First-principles data

1. AgMnSe2 in P-3m1: r²SCAN closest Mn–Se contact distance 2.63 Å, closest Ag–Se contact distance 2.83 Å
2. Ta2RuPt in C2/m: r²SCAN closest Ta–Ru contact distance 2.71 Å, closest Ta–Pt contact distance 2.72 Å
3. ScMn7Fe5 in Cm: r²SCAN distance between nearest iron atoms 2.37 Å, distance between nearest manganese atoms 2.43 Å, closest Mn–Fe contact distance 2.47 Å, closest Sc–Mn contact distance 2.87 Å
4. Ag3Bi3ZrS8 in R-3m: r²SCAN closest Zr–S contact distance 2.60 Å, closest Ag–S contact distance 2.75 Å, closest Bi–S contact distance 2.82 Å
5. LaYAu2Ga2 in P-3m1: r²SCAN closest Au–Ga contact distance 2.62 Å, closest Y–Au contact distance 3.09 Å, closest La–Ga contact distance 3.37 Å
6. TaVIr2 in P4/mmm: r²SCAN closest Ta–Ir contact distance 2.74 Å, closest V–Ir contact distance 2.74 Å
7. Ba2Se in P-3m1: r2SCAN+rVV10 closest Ba–Se contact distance 3.29 Å
8. Pt2CuSi4 in R-3m: r²SCAN closest Pt–Si contact distance 2.41 Å, closest Pt–Cu contact distance 2.50 Å, closest Cu–Si contact distance 2.56 Å
9. NdCoSi in P4/nmm: r²SCAN closest Co–Si contact distance 2.33 Å, closest Nd–Co contact distance 2.97 Å
10. EuU4N5 in R-3m: r²SCAN closest U–N contact distance 2.38 Å, closest Eu–N contact distance 2.61 Å
11. LaAlO3 in C2/c: r²SCAN closest Al–O contact distance 1.74 Å, closest La–O contact distance 2.29 Å
12. CaLaAuSi3 in Fmmm: r²SCAN distance between nearest silicon atoms 2.35 Å, closest Au–Si contact distance 2.40 Å, closest La–Si contact distance 3.19 Å, closest Ca–Au contact distance 3.24 Å